Simulation summary

[transition-state theory on r2SCAN+rVV10] hydroxylated rutile SnO2(110) surface, terminal OH density 4.7 nm⁻² and bridging OH density 4.7 nm⁻², reaction O-[C3H9Si]* + Ru(EtCp)2 → O-Ru(EtCp)* + [C3H9Si]EtCp (Ru(EtCp)2 = bis(ethylcyclopentadienyl)ruthenium) at a full inhibitor layer of (dimethylamino)trimethylsilane (bound by SiMe3(NMe2) + H* → SiC3H9* + C2H7N; 2.3 per nm²), surface cell area 1.29 nm², p = 10 Pa (remark: not checked against measurements; from a constrained structure, not a true saddle; sensitive to the slab's thickness; the final products' energy is unknown; with estimated vibrations): log10 of the net rate per site in s⁻¹ at 150 °C, for this reaction in the absence of competing ones = -64.6, log10 of the net rate per site in s⁻¹ at 250 °C, for this reaction in the absence of competing ones = -52.3, log10 of the net rate per site in s⁻¹ at 350 °C, for this reaction in the absence of competing ones = -43.9
[transition-state theory on rev-vdW-DF2//r2SCAN+rVV10] hydroxylated monoclinic HfO2(-111), with 2.3 terminal OH and 2.3 bridging OH per nm², reaction MoO2Cl2 → MoO2Cl* + Cl* at a full inhibitor layer of butanethiol (bound by BuSH + OH* → C4H9S* + H2O; 3.8 per nm²), 1.31 nm² cell, gas at 10 Pa (remark: not checked against measurements; from a constrained structure, not a true saddle; in the adsorbed product the ligand only bridges to the surface; the product can fall back, so it assumes a further step that takes 1 s; the top may be a constrained point on the way into the layer; the top of the way in, as none of the reaction's own was located; with estimated vibrations): log10 of the net rate per site in s⁻¹ at 250 °C, for this reaction in the absence of competing ones = -4.2, log10 of the net rate per site in s⁻¹ at 400 °C, for this reaction in the absence of competing ones = -6.2, log10 of the net rate per site in s⁻¹ at 550 °C, for this reaction in the absence of competing ones = -7.5
[transition-state theory on rev-vdW-DF2//r2SCAN+rVV10] bare TiN(100) surface, reaction MoO2Cl2 → MoO2Cl* + Cl* at a full inhibitor layer of hexafluoroacetylacetone (enol) (bound by Hhfac → C5HO2F6* + ½ H2; 2.8 per nm²), less one molecule per cell,, surface cell area 1.78 nm², p = 10 Pa (remark: not checked against measurements; its electronic state is in doubt; the product can fall back, so it assumes a further step that takes 1 s; with estimated vibrations): log10 of the net rate per site in s⁻¹ at 250 °C, for this reaction in the absence of competing ones = -4.5, log10 of the net rate per site in s⁻¹ at 400 °C, for this reaction in the absence of competing ones = -3.3, log10 of the net rate per site in s⁻¹ at 550 °C, for this reaction in the absence of competing ones = -4.1
[transition-state theory on rev-vdW-DF2//r2SCAN+rVV10] a-SiO2 (4.1 OH/nm²), reaction O-H* + CoCp(CO)2 → O-Co(CO)2* + CpH (CoCp(CO)2 = dicarbonyl(cyclopentadienyl)cobalt) at a full inhibitor layer of acetic acid (bound by AcOH + OH* → C2H3O2* + H2O; 3.4 per nm²), surface cell area 1.45 nm², p = 10 Pa (remark: not checked against measurements; from a constrained structure, not a true saddle; one patch of a glass that a learned potential made; the slab has a lower form; with estimated vibrations): log10 of the net rate per site in s⁻¹ at 150 °C, for this reaction in the absence of competing ones = -27.1, log10 of the net rate per site in s⁻¹ at 250 °C, for this reaction in the absence of competing ones = -22.0, log10 of the net rate per site in s⁻¹ at 350 °C, for this reaction in the absence of competing ones = -18.5
[transition-state theory on optB88-vdW//r2SCAN+rVV10] clean W(110), reaction [C6H6N]* + HfI4 → I* + [C6H6N]HfI3* at a full inhibitor layer of aniline (bound by aniline → C6H6N* + ½ H2; 2.7 per nm²), surface cell area 1.48 nm², p = 10 Pa (remark: not checked against measurements; from a constrained structure, not a true saddle; the product can fall back, so it assumes a further step that takes 1 s; the top may be a constrained point on the way into the layer; with estimated vibrations): log10 of the net rate per site in s⁻¹ at 150 °C, for this reaction in the absence of competing ones = 0.9, log10 of the net rate per site in s⁻¹ at 250 °C, for this reaction in the absence of competing ones = -2.0, log10 of the net rate per site in s⁻¹ at 350 °C, for this reaction in the absence of competing ones = -3.9
[transition-state theory on optB88-vdW//r2SCAN+rVV10] amorphous Si3N4 with 4.3 NH2 and 4.3 NH per nm², carrying the product of N-H* + Ru(cymene)(chd) → N-Ru(cymene)(chd·H)*, reaction Ru(cymene)(chd·H)* + H2 → Ru(chd·H)(H2)* + cymene (with the co-reactant's H-H bond parted), surface cell area 1.16 nm², p = 10 Pa (remark: not checked against measurements; a lower path may exist; crowded by its periodic images; its edge-sharing tetrahedra may be unusually reactive; one patch of a glass that a learned potential made; the reference surface relaxed to a lower form; the saddle covers only part of the step; the slab has a lower form; the surface rearranged as it relaxed; with estimated vibrations): log10 of the net rate per site in s⁻¹ at 150 °C, for this reaction in the absence of competing ones = -7.1, log10 of the net rate per site in s⁻¹ at 250 °C, for this reaction in the absence of competing ones = -5.3, log10 of the net rate per site in s⁻¹ at 350 °C, for this reaction in the absence of competing ones = -4.0, log10 of the net rate per site in s⁻¹ at 450 °C, for this reaction in the absence of competing ones = -3.1
[transition-state theory on optB88-vdW//r2SCAN+rVV10] Cu2O(100) with 5.6 bridging OH per nm² (a model of copper's native oxide), carrying the product of O-H* + CoCp2 → O-Co(C5H5)* + CpH, reaction Co(C5H5)* + H2 → CoH(C5H5)* + H* (with that H on an atom that held the fragment), surface cell area 1.43 nm², p = 10 Pa (remark: not checked against measurements; a bond of the adsorbed molecule is much longer than in the gas; a spin crossing wasn't calculated; the precursor's own reaction is doubtful; the product can fall back, so it assumes a further step that takes 1 s): log10 of the net rate per site in s⁻¹ at 150 °C, for this reaction in the absence of competing ones = -3.9, log10 of the net rate per site in s⁻¹ at 250 °C, for this reaction in the absence of competing ones = -4.5, log10 of the net rate per site in s⁻¹ at 350 °C, for this reaction in the absence of competing ones = -5.4, log10 of the net rate per site in s⁻¹ at 450 °C, for this reaction in the absence of competing ones = -6.1
[transition-state theory on rev-vdW-DF2//r2SCAN+rVV10] a-Al2O3 (7.2 OH/nm²), reaction Mo(CO)6 → Mo(CO)5* + CO at a full inhibitor layer of trimethoxy(phenyl)silane (bound by SiPh(OMe)3 + H* → SiC8H11O2* + CH4O; 1.8 per nm²), less one molecule per cell,, surface cell area 1.11 nm², p = 10 Pa (remark: not checked against measurements; one patch of a glass that a learned potential made; the slab has a lower form; with estimated vibrations): log10 of the net rate per site in s⁻¹ at 150 °C, for this reaction in the absence of competing ones = -7.8, log10 of the net rate per site in s⁻¹ at 250 °C, for this reaction in the absence of competing ones = -6.4, log10 of the net rate per site in s⁻¹ at 350 °C, for this reaction in the absence of competing ones = -5.4